Computed values

crystal	symmetry	system	functional	remark	ΔE_sub [eV]
rhombohedral Ga2Fe3	R-3m	substitutional Sn on the Ga site, 1 out of 14	SevenNet-0 (machine-learned potential)	-	0.9
trigonal ordered Cd0.25Zn0.75Se0.5Te0.5	P3m1	substitutional Al on the Cd site, 1 out of 4	DFT (r2SCAN)	-	0.6
rhombohedral Mg2BaLi2Si2	R-3m	substitutional Cd on the Li site, 1 out of 14	DFT (r2SCAN)	-	0.5
rhombohedral Mo7Nb	R-3m	substitutional Sc on the Nb site, 1 out of 4	DFT (r2SCAN)	-	0.4
Sc4IrPt2Zn	R-3m	La substituting for Sc (8-fold site), 1 in 16	DFT (r2SCAN)	-	1.3
CrB-type yttrium monosilicide	-	substitutional In on the Si site, 1 out of 16	OFR2	doubtful: it includes the strain energy of another functional's geometry	0.9
tetragonal ordered Mg0.25Hg0.25Zn0.5Te	I-4	substitutional B on the Zn site (site 1 of 2), 1 out of 8	r2SCAN+rVV10	doubtful	3.0
rhombohedral CoInF6	R-3	substitutional Zn on the In site, 1 out of 4	DFT-PBEsol	-	2.1
cubic Mn (manganese)	I-43m	Ag at a substitutional site (site 4 of 4), 1 out of 29	r2SCAN+rVV10	doubtful: it includes the strain energy of another functional's geometry	1.7
trigonal InBi2Sb3Te9	P3m1	substitutional Zr on the Bi site (site 1 of 2), 1 out of 6	r2SCAN+rVV10	-	-1.5
tetragonal Nb4TaSr2O9	P4/mmm	substitutional C on the O site (next to 2 Ta), 1 out of 18	MACE-MPA-0 (machine-learned potential)	-	5.1
Ti2PtCuAl2	P-6m2	Hf substituting for Ti, 1 in 16	DFT (r2SCAN)	doubtful: the cells may differ in a second way, such as a distortion that only some of them made, so their differences needn't come from the stated change	-0.3
beta-barium orthotitanate	-	substitutional Gd on the Ti site, 1 out of 4	hybrid DFT (HSE06)	doubtful: the cell isn't fully relaxed	4.2
monoclinic Sn4PbTe5	C2/m	substitutional Ag on the Sn site (site 2 of 2), 1 out of 12	DFT (r2SCAN)	doubtful: it includes the strain energy of another functional's geometry	0.4
tetragonal Sn3Pd12Nb	P4/mmm	substitutional Sb on the Sn site (site 2 of 2), 1 out of 6	DFT-PBEsol	-	0.7
Hf3Ta4C7	P-1	W substituting for Hf (site 2 of 2), 1 in 6	PET-OMat-S (machine-learned potential)	-	2.6
Ni5O8	R-3m	Cl substituting for O (3-fold site), 1 in 16	DFT-PBEsol	doubtful: the cells may be in different spin or electronic states, so their differences needn't come from the stated change	1.5
rhombohedral AlPtMo3Nb3	R3	substitutional Hg on the Al site, 1 out of 4	hybrid DFT (HSE06)	-	1.9
trigonal Ti5ZrC6	P-3m1	substitutional N on the C site (site 1 of 3), 1 out of 24	r2SCAN+rVV10	-	-2.5
Sc3GaCN	P-3m1	W substituting for Sc (next to 3 C), 1 in 18	DFT-PBEsol	-	-1.8
CaAl2O4	P21/m	V substituting for Ca, 1 in 4	DFT (r2SCAN)	-	3.7
Pu4As3P	Pm-3m	Zn substituting for P, 1 in 4	DFT (r2SCAN)	doubtful: the cell isn't fully relaxed	3.2
tetragonal InIr2U2	P4/mbm	substitutional Sn on the In site, 1 out of 6	DFT (r2SCAN)	doubtful: it includes the strain energy of another functional's geometry	-0.2
tetragonal SnSe (tin monoselenide)	I4/m	substitutional Al on the Sn site, 1 out of 12	hybrid DFT (HSE06)	doubtful: it includes the strain energy of another functional's geometry	-0.1
orthorhombic Sc7Si2Te2	Imm2	substitutional In on the Si site, 1 out of 6	OFR2	doubtful: it includes the strain energy of another functional's geometry	1.0
hexagonal Ti4C2SbP	P-6m2	substitutional Pb on the Sb site, 1 out of 4	DFT-PBEsol	-	0.4
orthorhombic AuKRbP	Ama2	substitutional As on the P site, 1 out of 8	SevenNet-0 (machine-learned potential)	-	0.0
monoclinic NpNa5O6	C2/m	substitutional Cl on the O site (site 1 of 2), 1 out of 18	hybrid DFT (HSE06)	doubtful: it includes the strain energy of another functional's geometry	0.0
monoclinic BiNa2SbO4	C2	substitutional N on the O site (3-fold site), 1 out of 16	SevenNet-0 (machine-learned potential)	-	3.9
rhombohedral Ti2Te3	R-3	substitutional As on the Te site, 1 out of 18	DFT (LDA)	doubtful: it includes the strain energy of another functional's geometry	0.2
Ga2AlAsSb2	Pm	In substituting for Ga (site 1 of 4), 1 in 8	DFT-PBEsol	-	0.4
Ca3AuAl3Ge2	P31m	Pb substituting for Al, 1 in 9	PET-MAD-S 1.6 (machine-learned potential)	-	0.8